Calculated properties

LDA (VWN) predicts that Y2Co2RhPb (C2/m, monoclinic) has a density of electronic states g(E) within roughly 0.2 eV on either side of the Fermi level of 1.051 states/eV per atom, a spin polarisation near the Fermi level of -23.81 % and a maximum local spin moment of 0.250 μ_B.

PBEsol gives Co3Al2Ge2 (Immm, orthorhombic) (-1% equibiaxial strain in (100)) a lowest optical phonon frequency at Γ (imaginary shown as negative) of 118.1 cm⁻¹.

r2SCAN predicts that Mg2ZnO3 (I4/mmm) (-1.6% uniaxial strain along [001]) has an energy difference ΔE with respect to the unstrained lattice of 1.972 meV/atom and a uniaxial stress (tension positive) of -4.151 GPa.

MACE-MPA-0 (machine-learned potential) predicts that Ca2HfOS3 (Immm, orthorhombic) has a cell volume per atom of 21 A^3/atom.

PET-MAD-S 1.6 (machine-learned potential) gives antiperovskite Lu3AlC (Pm-3m) a heat of formation of -0.6 eV atom⁻¹.

TASK gives K3PbSe3 (C2/m, monoclinic) (remark: doubtful) a direction-averaged hole mass m_h (harmonic mean) of 0.714 m0.

r²SCAN+D3(BJ) gives Mg2Al2S3Te2 (P-3m1, trigonal) ((0001) biaxial strain, ε_∥ = -2.4%, ε_⊥ = 0) a lowest optical phonon frequency at Γ (imaginary shown as negative) of 33.44 cm⁻¹.

revPBE0 predicts that B3 beryllium telluride has a theoretical direct band gap of 5.214 eV. Experiment gives it a smallest direct gap of 4.1 eV (298 K).

r2SCAN gives indium vanadate (Cmcm, orthorhombic) a modulus of rigidity (Hill average) of 45.75 GPa, a Hill-averaged Young's modulus of 117.0 GPa, a Poisson's ratio ν_H in the Hill approximation of 0.278, a polycrystalline longitudinal sound velocity of 5.646 km/s and a transverse wave speed c_T in a polycrystalline solid of 3.129 km/s.

r²SCAN-L gives AuBi3O6 (P2/m, monoclinic) a cell volume per atom of 16 A^3/atom.

PET-OMat-S (machine-learned potential) gives CsYSTe (R3m) a modulus of rigidity (Hill average) of 19.69 GPa, a Hill-averaged Young's modulus of 49.20 GPa, a c11 of 59.78 GPa, a c12 of 17.51 GPa, a c13 of 19.01 GPa and a c33 of 64.20 GPa.

PBEsol gives CaScCu2Pb2 (P-3m1, trigonal) ((0001) biaxial strain, ε_∥ = +1.5%, ε_⊥ = 0) (remark: without LO-TO splitting) a highest optical phonon frequency at Γ of 208 cm⁻¹.

r2SCAN gives Li2TaBiO6 (R3, rhombohedral) a static dielectric constant of 29.

HSE06 predicts that MgLuAlO4 (Imma) (+2% uniaxial strain along [010], other dimensions held) has a theoretical direct band gap of 4.890 eV.

r2SCAN predicts that TiNbO4 (I-4m2, tetragonal) (uniaxial strain ε = +2% along [001]) has a magnetic moment per atom of 0.1 μB per atom.

r²SCAN+D3(BJ) gives CsRb5Cl2Br4 (C2/m, monoclinic) an effective mass of electrons of 0.40 m0.

HSE06 predicts that EuMn2Bi2 (P-3m1) (remark: not the ground state) has a transverse wave speed c_T in a polycrystalline solid of 1.764 km/s and a θ_D from the mean sound velocity of 185.7 K.

OFR2 predicts that IrNiCu (I4mm, tetragonal) has a heat of formation of 0.1 eV atom⁻¹.

LDA gives HfSnO4 (Cmmm, orthorhombic) (+0.5% equibiaxial strain in (001)) a theoretical energy gap of 2.2 eV.

PBEsol gives Rb3Ag2AuCl6 (C2/m, monoclinic) (constrained to the K3Ag2AuCl6 lattice) a mean nearest-neighbor separation of 2.476 Å and a ⟨d_NN⟩ (Rb site, 6-fold coordination) of 3.128 Å.

MACE-MPA-0 (machine-learned potential) predicts that Cu2GaTlS4 (I-42m, tetragonal) has a heat of formation of -0.4 eV atom⁻¹.

PBEsol gives Ba2CoSi (R3m, rhombohedral) a lowest optical phonon frequency at Γ (imaginary shown as negative) of 52.20 cm⁻¹.

PET-OMAD-S (machine-learned potential) gives Sc2ZnAl3 (P63/mmc) a cell volume per atom of 17 A^3/atom.

HSE06 predicts that Ca2AuN (R-3m, rhombohedral) has a theoretical direct band gap of 1.457 eV.

PET-OMat-S (machine-learned potential) gives Ni5Al3 (Cmmm) (+2% biaxial strain in the (100) plane, other dimensions held) a lowest optical phonon frequency at Γ (imaginary shown as negative) of 100.5 cm⁻¹.

HSEsol gives ZrPdNiAl (F-43m, cubic) a density of electronic states g(E) within roughly 0.2 eV on either side of the Fermi level of 0.576 states/eV per atom and a mean Fermi speed of 4.491 10⁵ m/s.

LDA predicts that zinc sulphide (P3m1, trigonal) (-1% equibiaxial strain in (10-10)) has a theoretical direct band gap of 2.119 eV. Experiment gives unstrained ZnS (sphalerite, F-43m) a band gap of 3.7 eV (0 K).

MACE-MPA-0+D3(BJ) (machine-learned potential) gives Y2SSeH2 (P-3m1, trigonal) a modulus of rigidity (Hill average) of 70.41 GPa, a Hill-averaged Young's modulus of 170.6 GPa, a c11 of 194.1 GPa, a c12 of 57.62 GPa, a c13 of 48.98 GPa and a c33 of 189.0 GPa.

PBEsol gives NbNiGe (P-62m, hexagonal) a heat of formation of -0.5 eV atom⁻¹.

PBEsol gives Tl2ThSnS4 (P2/m, monoclinic) a modulus of rigidity (Hill average) of 22.64 GPa, a Hill-averaged Young's modulus of 58.25 GPa, a Poisson's ratio ν_H in the Hill approximation of 0.286, a polycrystalline longitudinal sound velocity of 3.327 km/s and a transverse wave speed c_T in a polycrystalline solid of 1.820 km/s.

PBEsol+DMFT predicts that SrMn2F6 (P-31m, trigonal) has a max. long-lived d moment (PM state) of 4.917 μ_B and a highest instantaneous on-site magnetic moment of the d electrons of 4.925 μ_B.

PBEsol gives ordered In0.75Ga0.25P0.75As0.25 (Pm, monoclinic) ((001) biaxial strain, ε_∥ = -2.25%, ε_⊥ = 0) a theoretical energy gap of 0.6 eV.